EAM (force field) predicts that Fe3Ni (space group R-3m) has a shear modulus (Hill average) of 64.42 GPa, a Young's modulus (Hill average) of 170.6 GPa, an elastic constant C11 of 282.3 GPa, an elastic constant C12 of 115.7 GPa, an elastic constant C13 of 86.65 GPa and an elastic constant C33 of 312.2 GPa.

PET-MAD-S 1.6 (machine-learned potential) gives ordered PbGe0.2Sn0.8 (space group R3m) a shear modulus (Hill average) of 15.00 GPa, a Young's modulus (Hill average) of 39.72 GPa, an elastic constant C11 of 60.77 GPa, an elastic constant C12 of 28.10 GPa, an elastic constant C13 of 24.41 GPa and an elastic constant C33 of 64.13 GPa.

DFT-PBEsol gives Ca3Al3Ge2NbO14 (space group P321) a shear modulus (Hill average) of 38.31 GPa, a Young's modulus (Hill average) of 102.7 GPa, an elastic constant C11 of 138.9 GPa, an elastic constant C12 of 82.41 GPa and an elastic constant C13 of 75.99 GPa.

PET-OMat-S (machine-learned potential) predicts that YCuCoP2 (space group I-4m2) has a shear modulus (Hill average) of 68.41 GPa, a Young's modulus (Hill average) of 174.4 GPa, an elastic constant C11 of 236.9 GPa, an elastic constant C12 of 59.96 GPa, an elastic constant C13 of 94.09 GPa and an elastic constant C33 of 190.5 GPa.

PET-OMat-S (machine-learned potential) predicts that In5N3As2 (space group C2) has a shear modulus (Hill average) of 35.94 GPa, a Young's modulus (Hill average) of 93.93 GPa, a Poisson's ratio (Hill average) of 0.307, a Vickers hardness (empirical estimate) of 5.427 GPa, a longitudinal speed of sound in a polycrystal of 4.557 km/s and a transverse speed of sound in a polycrystal of 2.406 km/s.

PET-OMat-S (machine-learned potential) predicts that W2Fe3Sb (space group P63/mmc) has a shear modulus (Hill average) of 77.68 GPa, a Young's modulus (Hill average) of 207.3 GPa, an elastic constant C11 of 357.2 GPa, an elastic constant C12 of 187.0 GPa, an elastic constant C13 of 136.2 GPa and an elastic constant C33 of 275.3 GPa.

DFT-PBEsol gives NaZn2AlSe4 (space group I-42m) a shear modulus (Hill average) of 15.81 GPa, a Young's modulus (Hill average) of 43.01 GPa, an elastic constant C11 of 70.11 GPa, an elastic constant C12 of 42.81 GPa and an elastic constant C13 of 44.56 GPa.

MACE-MPA-0 (machine-learned potential) predicts that Ir2B3 (space group P63/mmc) (on the lattice of Co2B3) (remark: doubtful: it relaxed to a cell whose proportions differ from the given one's by over 8%) has a shear modulus (Hill average) of 306.8 GPa, a Young's modulus (Hill average) of 813.4 GPa, an elastic constant C11 of 1011 GPa, an elastic constant C12 of 523.5 GPa, an elastic constant C13 of 614.7 GPa and an elastic constant C33 of 1727 GPa.

PET-OMAD-S (machine-learned potential) predicts that CsAgO (space group I4/mmm) has a shear modulus (Hill average) of 9.87 GPa, a Young's modulus (Hill average) of 26.32 GPa, an elastic constant C11 of 45.03 GPa, an elastic constant C12 of 19.58 GPa, an elastic constant C13 of 15.59 GPa and an elastic constant C33 of 44.87 GPa.

PET-OMAD-S (machine-learned potential) gives NaAlSiS4 (space group I-4) a shear modulus (Hill average) of 10.34 GPa, a Young's modulus (Hill average) of 27.61 GPa, an elastic constant C11 of 53.37 GPa, an elastic constant C12 of 16.37 GPa, an elastic constant C13 of 22.04 GPa and an elastic constant C33 of 30.99 GPa.

DFT-PBEsol predicts that YAgTe2 (space group P-3m1) has a shear modulus (Hill average) of 22.91 GPa, a Young's modulus (Hill average) of 60.77 GPa, an elastic constant C11 of 86.88 GPa, an elastic constant C12 of 41.25 GPa and an elastic constant C13 of 42.79 GPa.

SevenNet-l3i5 (machine-learned potential) predicts that Ti2W2CoAl7 (space group Imm2) has a shear modulus (Hill average) of 42.93 GPa, a Young's modulus (Hill average) of 117.5 GPa, a Poisson's ratio (Hill average) of 0.368, a longitudinal speed of sound in a polycrystal of 5.570 km/s, a transverse speed of sound in a polycrystal of 2.543 km/s and an elastic Debye temperature of 347.4 K.

DFT-r2SCAN predicts that BaBiPO6 (space group P312) has a shear modulus (Hill average) of 42.59 GPa, a Young's modulus (Hill average) of 112.4 GPa, an elastic constant C11 of 215.9 GPa, an elastic constant C12 of 114.2 GPa and an elastic constant C13 of 52.22 GPa.

PET-OMat-S (machine-learned potential) gives Cs3K2AuSb2 (space group R-3m) a shear modulus (Hill average) of 7.22 GPa, a Young's modulus (Hill average) of 18.50 GPa, an elastic constant C11 of 26.98 GPa, an elastic constant C12 of 10.60 GPa, an elastic constant C13 of 5.22 GPa and an elastic constant C33 of 31.18 GPa.

PET-OMat-S (machine-learned potential) gives MnCoAl (space group I4mm) (remark: doubtful: it relaxed to a cell whose proportions differ from the given one's by over 8%) a shear modulus (Hill average) of 67.40 GPa, a Young's modulus (Hill average) of 172.3 GPa, an elastic constant C11 of 172.9 GPa, an elastic constant C12 of 98.78 GPa, an elastic constant C13 of 111.7 GPa and an elastic constant C33 of 177.7 GPa.

DFT-PBEsol predicts that CdHg4Se3Te2 (space group Cm) has a shear modulus (Hill average) of 14.14 GPa, a Young's modulus (Hill average) of 38.53 GPa, a Poisson's ratio (Hill average) of 0.363, a longitudinal speed of sound in a polycrystal of 2.947 km/s, a transverse speed of sound in a polycrystal of 1.367 km/s and an elastic Debye temperature of 146.1 K.

PET-OMat-S+D3(BJ) (machine-learned potential) gives Al2TeO6 (space group P-31m) a shear modulus (Hill average) of 163.8 GPa, a Young's modulus (Hill average) of 395.7 GPa, an elastic constant C11 of 424.1 GPa, an elastic constant C12 of 116.2 GPa, an elastic constant C13 of 142.4 GPa and an elastic constant C33 of 382.6 GPa.

MACE-MPA-0 (machine-learned potential) predicts that Sr2HfNbO6 (space group P4/mmm) has a shear modulus (Hill average) of 82.74 GPa, a Young's modulus (Hill average) of 212.1 GPa, an elastic constant C11 of 330.6 GPa, an elastic constant C12 of 74.88 GPa, an elastic constant C13 of 82.28 GPa and an elastic constant C33 of 318.2 GPa.

Stillinger-Weber (force field) gives ordered Cd0.75Hg0.25Se (space group R3m) a shear modulus (Hill average) of 27.70 GPa, a Young's modulus (Hill average) of 70.78 GPa, an elastic constant C11 of 92.95 GPa, an elastic constant C12 of 34.59 GPa, an elastic constant C13 of 31.62 GPa and an elastic constant C33 of 95.94 GPa.

PET-MAD-S 1.6+D3(BJ) (machine-learned potential) gives Cs2Ag2ZrSe4 (space group C2) a shear modulus (Hill average) of 11.43 GPa, a Young's modulus (Hill average) of 29.45 GPa, a highest zone-centre vibration of the computed cell of 294.1 cm⁻¹, an energy relative to the C222 order with 100% unlike pairs of 114.7 meV/atom, a Poisson's ratio (Hill average) of 0.288 and a longitudinal speed of sound in a polycrystal of 2.700 km/s.

HSE06+D3(BJ) predicts that BiTaS4 (space group P2/m) has a shear modulus (Hill average) of 32.45 GPa, a Young's modulus (Hill average) of 78.25 GPa and a Poisson's ratio (Hill average) of 0.206.

DFT-PBEsol gives InAl5As4Sb2 (space group P3m1) a shear modulus (Hill average) of 29.00 GPa, a Young's modulus (Hill average) of 75.00 GPa, an elastic constant C11 of 99.84 GPa, an elastic constant C12 of 43.21 GPa, an elastic constant C13 of 33.57 GPa and an elastic constant C33 of 123.5 GPa.

PET-OMat-S (machine-learned potential) gives BaSi7P10 (space group P1) a shear modulus (Hill average) of 36.65 GPa, a Young's modulus (Hill average) of 88.70 GPa, a Poisson's ratio (Hill average) of 0.210, a longitudinal speed of sound in a polycrystal of 5.911 km/s, a transverse speed of sound in a polycrystal of 3.582 km/s and an elastic Debye temperature of 428.6 K.

DFT-r2SCAN gives Cs2KZrOF5 (space group I4mm) a shear modulus (Hill average) of 18.47 GPa, a Young's modulus (Hill average) of 47.52 GPa, an elastic constant C11 of 59.02 GPa, an elastic constant C12 of 34.27 GPa and an elastic constant C13 of 19.17 GPa.

PET-OMat-S (machine-learned potential) predicts that SrCoAlO6 (space group P-31c) has a shear modulus (Hill average) of 27.18 GPa, a Young's modulus (Hill average) of 74.10 GPa, an elastic constant C11 of 140.1 GPa, an elastic constant C12 of 98.81 GPa, an elastic constant C13 of 62.10 GPa and an elastic constant C33 of 108.3 GPa.

PET-MAD-S 1.6+D3(BJ) (machine-learned potential) predicts that AlSF (space group P-1) has a shear modulus (Hill average) of 19.75 GPa, a Young's modulus (Hill average) of 48.87 GPa and a Poisson's ratio (Hill average) of 0.238.

MACE-MPA-0 (machine-learned potential) gives Ca2CPNIBr (space group Pm) a shear modulus (Hill average) of 9.81 GPa, a Young's modulus (Hill average) of 26.25 GPa, a Poisson's ratio (Hill average) of 0.338, a longitudinal speed of sound in a polycrystal of 3.633 km/s, a transverse speed of sound in a polycrystal of 1.799 km/s and an elastic Debye temperature of 200.6 K.

DFT-PBEsol gives Rb2NaSbO4 (space group I-4) (on the lattice of K2NaSbO4) a shear modulus (Hill average) of 8.20 GPa, a Young's modulus (Hill average) of 23.12 GPa, an elastic constant C11 of 90.40 GPa, an elastic constant C12 of 37.11 GPa and an elastic constant C13 of 40.41 GPa.

DFT-PBEsol gives YAuPd4 (space group F-43m) a shear modulus (Hill average) of 64.60 GPa, a Young's modulus (Hill average) of 170.7 GPa, an elastic constant C11 of 231.1 GPa, an elastic constant C12 of 123.3 GPa, an elastic constant C44 of 72.90 GPa and a Poisson's ratio (Hill average) of 0.321.

MACE-MPA-0 (machine-learned potential) predicts that CdGeTeO6 (space group P-31m) has a shear modulus (Hill average) of 16.12 GPa, a Young's modulus (Hill average) of 43.81 GPa, a highest zone-centre vibration of the computed cell of 646.4 cm⁻¹, an energy relative to the P312 order of 177.2 meV/atom and a Poisson's ratio (Hill average) of 0.359.

PET-MAD-S 1.6 (machine-learned potential) predicts that MgZrIn (space group P4/nmm) has a shear modulus (Hill average) of 22.99 GPa, a Young's modulus (Hill average) of 60.46 GPa, an elastic constant C11 of 95.62 GPa, an elastic constant C12 of 24.84 GPa, an elastic constant C13 of 39.49 GPa and an elastic constant C33 of 91.39 GPa.

DFT-r2SCAN predicts that Mg2Y2O5 (space group P6_3/mmc) (on the lattice of Mg2Sc2O5) has a shear modulus (Hill average) of 41.05 GPa, a Young's modulus (Hill average) of 116.0 GPa, an elastic constant C11 of 329.3 GPa, an elastic constant C12 of 285.4 GPa and an elastic constant C13 of 127.2 GPa.